Simulation summary

- BaCs3SbTe (space group P3m1), element: Ba: r²SCAN, harmonic root-mean-square displacement of Ba along one axis at 298 K by r2SCAN 0.172 Å